Calculated properties

PBEsol ΔSCF on HSE06 geometries predicts that a Si atom (bonded to 2 O at 1.66 to 1.75 Å, 1 N at 1.72 Å and 1 Si at 2.58 Å; 1.8 Å from the defect's centre; 1.3 Å into the amorphous Si4O5N2 from the interface) at an N vacancy (charge +1; 0.4 Å into the amorphous Si4O5N2 from the interface) in a stack of Si4O5N2 layer on the (001) surface of silicon (remark: atoms' shifts narrowly missed their lab check; one small model of the interface; atoms move off their sites; the frozen core made Si's shifts 12% too large in test molecules) has a core-level Si 2p binding-energy shift (relative to the same atom without the defect) of 0.45 eV, an initial-state part of the Si 2p shift (relative to the same atom without the defect) of 1.23 eV and a final-state (screening) part of the Si 2p shift (relative to the same atom without the defect) of -0.78 eV.

HSE06 ΔSCF predicts that a Si atom (bonded to 2 O at 1.63 to 1.64 Å and 2 Si at 2.37 to 2.44 Å; 4.6 Å from the defect's centre; 0.2 Å into the Si from the Si/SiO2 interface at the channel's upper face) at interstitial H (charge +1; 0.9 Å into the Si from the Si/SiO2 interface at the channel's upper face) in a stack of HfO2/SiO2 on Si(001) (remark: atoms' shifts narrowly missed their lab check; one small model of the interface; the frozen core made Si's shifts 12% too large in test molecules) has a core-level Si 2p binding-energy shift (relative to the mean line inside the Si without the defect) of 2.30 eV.

r2SCAN ΔSCF on HSE06 geometries gives a Si atom (bonded to 3 O at 1.61 to 1.66 Å and 1 Ga at 2.52 Å; 2.1 Å from the defect's centre; 1.1 Å into the amorphous SiO2 from the interface) at an N vacancy (charge -1; 0.6 Å into the GaN from the interface) in a stack of SiO2/GaN(1-100) (remark: atoms' shifts narrowly missed their lab check; one small model of the interface; the frozen core made Si's shifts 12% too large in test molecules) a core-level Si 2p binding-energy shift (relative to the same atom without the defect) of -1.63 eV.

PBEsol ΔSCF on HSE06 geometries predicts that a Si atom (bonded to 4 O at 1.58 to 1.63 Å; 3.0 Å from the defect's centre; 2.9 Å into the amorphous SiO2 from the interface) at an O vacancy with added F (charge +1; 5.7 Å into the amorphous SiO2 from the interface) in a stack of amorphous SiO2/amorphous InGaZnO4 heterostructure (remark: atoms' shifts narrowly missed their lab check; one small model of the interface; the frozen core made Si's shifts 12% too large in test molecules) has a core-level Si 2p binding-energy shift (relative to the same atom without the defect) of 0.21 eV, an initial-state part of the Si 2p shift (relative to the same atom without the defect) of 0.24 eV and a final-state (screening) part of the Si 2p shift (relative to the same atom without the defect) of -0.03 eV.

r2SCAN ΔSCF on HSE06 geometries predicts that a Si atom (bonded to 1 N at 1.78 Å and 3 C at 1.86 to 1.91 Å; 4.7 Å from the defect's centre; 2.2 Å into the 4H-SiC from the interface) at interstitial H (charge -1; 6.8 Å into the 4H-SiC from the interface) in a stack of nitrided SiO2 on 4H-SiC(11-20) (remark: atoms' shifts narrowly missed their lab check; one small model of the interface; the frozen core made Si's shifts 12% too large in test molecules) has a core-level Si 2p binding-energy shift (relative to the same atom without the defect) of -0.40 eV.

PBEsol ΔSCF on HSE06 geometries gives a Si atom (bonded to 4 O at 1.61 to 1.62 Å; bonded to the added O; 4.7 Å into the amorphous SiO2 from the interface) at interstitial O (charge -1; spin moment 1 μB; 4.1 Å into the amorphous SiO2 from the interface) in a stack of SiO2 on (001)-oriented Si with 1.5% compressive biaxial strain applied (remark: atoms' shifts narrowly missed their lab check; one small model of the interface; the mean of any spin-split line; includes a wider rearrangement of the stack; atoms move off their sites; a lower structure may be missing; the frozen core made Si's shifts 12% too large in test molecules; includes this model's interface dipole; not converged with the cell's size) a core-level Si 2p binding-energy shift (relative to the mean line inside the Si without the defect) of 3.54 eV.

HSE06 ΔSCF gives a Si atom (bonded to 1 O at 1.62 Å, 1 N at 1.84 Å and 2 Si at 2.41 to 2.44 Å; bonded to the added N; 0.8 Å into the Si from the interface) at a Si dangling bond (backed by three Si) with N in place of the Si (charge 0; 1.2 Å into the Si from the interface) in a stack of HfO2 layer on the (001) surface of silicon (remark: atoms' shifts narrowly missed their lab check; one small model of the interface; the frozen core made Si's shifts 12% too large in test molecules) a core-level Si 2p binding-energy shift (relative to the mean line inside the Si without the defect) of 1.22 eV.

HSE06 ΔSCF predicts that a Si atom (bonded to 1 Cl at 2.07 Å, 2 Si at 2.36 to 2.43 Å and 1 Ge at 2.41 Å; bonded to the added Cl; 0.5 Å into the Si0.75Ge0.25 from the Si0.75Ge0.25/SiO2 interface at the channel's upper face) at a Si dangling bond (backed by two Si and one Ge) with added Cl (charge 0; 0.5 Å into the amorphous SiO2 from the Si0.75Ge0.25/SiO2 interface at the channel's upper face) in a stack of HfO2/SiO2 on strained Si0.75Ge0.25(001) lattice-matched in plane to Si (remark: atoms' shifts narrowly missed their lab check; one small model of the interface; the alloy is an ordered stand-in; the frozen core made Si's shifts 12% too large in test molecules) has a core-level Si 2p binding-energy shift (relative to the same atom without the defect) of 0.73 eV.

PBEsol ΔSCF on r2SCAN geometries predicts that Ga(As)-Si(As) in GaAs (charge -1, atom: Si with 4 Ga at 2.38 to 2.45 Å, part of the defect) (remark: such values missed their lab check; one k-point can split like atoms by about 0.3 eV; the frozen core may make Si's shifts 10 to 20% too large; less sure, as charge may have moved towards the hole) has a core-level Si 2p binding-energy shift (relative to Si on Ga's site at charge +1) of -2.40 eV.

r2SCAN ΔSCF on HSE06 geometries gives a Si atom (bonded to 4 Si at 2.35 Å; 2.7 Å from the defect's centre; 7.1 Å into the Si from the Si/SiO2 interface at the channel's lower face) at interstitial H (charge -1; 7.4 Å into the Si from the Si/SiO2 interface at the channel's lower face) in a stack of ZrO2/SiO2 on Si(001) (remark: atoms' shifts narrowly missed their lab check; one small model of the interface; the frozen core made Si's shifts 12% too large in test molecules) a core-level Si 2p binding-energy shift (relative to the same atom without the defect) of -0.46 eV.

PBEsol ΔSCF on HSE06 geometries predicts that a Si atom (bonded to 1 H at 1.48 Å, 1 N at 1.80 Å and 2 Si at 2.41 to 2.47 Å; bonded to the added H; 0.5 Å into the Si from the interface) at interstitial H (charge -1; 1.0 Å into the Si from the interface) in a stack of Si3N4 layer on the (001) surface of silicon (remark: atoms' shifts narrowly missed their lab check; one small model of the interface; the frozen core made Si's shifts 12% too large in test molecules) has a core-level Si 2p binding-energy shift (relative to the same atom without the defect) of -0.21 eV, an initial-state part of the Si 2p shift (relative to the same atom without the defect) of -0.26 eV and a final-state (screening) part of the Si 2p shift (relative to the same atom without the defect) of 0.05 eV.

HSE06 ΔSCF gives a Si atom (bonded to 4 O at 1.59 to 1.82 Å; 2.9 Å from the defect's centre; 6.1 Å into the amorphous SiO2 from the other interface) at an O vacancy (charge +2; 4.6 Å into the amorphous SiO2 from the interface) in a stack of (100)-oriented orthorhombic Hf0.5Zr0.5O2 on amorphous SiO2 (remark: atoms' shifts narrowly missed their lab check; one small model of the interface; the alloy is an ordered stand-in; atoms move off their sites; the frozen core made Si's shifts 12% too large in test molecules; not converged with the cell's size) a core-level Si 2p binding-energy shift (relative to the same atom without the defect) of 1.52 eV.